Calculated properties

[transition-state theory with Eckart tunneling on PW6B95-D3(BJ)//ωB97X-D3(BJ)] protonolysis reaction MoF6(g) + CH3SH(g) → Mo(CH3S)F5(g) + HF(g) (remark: the same calculation in ωB97M-V missed its lab check on rates): log₁₀[k∞(100 °C)/(cm³ molec⁻¹ s⁻¹)] = -22.3, log₁₀[k∞(200 °C)/(cm³ molec⁻¹ s⁻¹)] = -20.6, log₁₀[k∞(300 °C)/(cm³ molec⁻¹ s⁻¹)] = -19.4, log₁₀[k∞(400 °C)/(cm³ molec⁻¹ s⁻¹)] = -18.6
[r²SCAN+rVV10 with HSE06 band edges + a hydrogenic model with r²SCAN's band mass] rock-salt PbSe [Fm-3m], As on Se's site (remark: spin-orbit coupling matters here, and is left out; this method missed its lab check): trap level Et − Ev (0/−1) = 0.00 eV, trap depth Ec − Et (0/−1) = 0.72 eV